Calculated properties

amorphous InGaZnO4 (a-InGaZnO4), In atom (bonded to 6 O; 3.19 Å from the defect) at an O vacancy (charge 0; the missing O was bonded to 1 In and 3 Zn; nearest metals In at 1.6 Å, Zn at 1.8 Å, Zn at 2.2 Å, Zn at 2.6 Å and In at 3.2 Å) / LAK on r²SCAN geometries (remark: such values missed their lab check, which had only other elements; a learned potential made the glass) / ¹¹⁵In NQCC (C_Q) -197 MHz